Computed values

1. α-cristobalite SiO2(101) with 4.9 single silanols per nm², band of the bend of OH bonded to In (mixed with the torsion of OH bonded to Si; Si-O stretch of OH bonded to In and Si; 2 modes per cell) at the reacting site before the step In-O-H* + HfCl4 → In-O-HfCl3* + HCl (earlier: InMe3 binds at O-H and loses Me as CH4, then H2O replaces the grafted group's Me with OH, releasing CH4 (twice)), 1.6 nm² cell: rev-vdW-DF2 (remark: such values missed their lab check in r2SCAN+rVV10) intensity-weighted mean harmonic frequency 859 cm⁻¹